DFT results

[B3LYP-D4/C-PCM with no outer waters] [Ni(C2H3O2)2(H2O)3] in aqueous solution, distorted octahedral, triplet, ligand bound by 3 carboxyl O; ligand, in any protonation state: acetate: Ni–O(carboxy) bond length, shortest = 2.027 Å, longest Ni–O(carboxyl) bond length = 2.130 Å, shortest bond distance between nickel and an aqua ligand = 2.087 Å, longest Ni–O(H2O) bond = 2.113 Å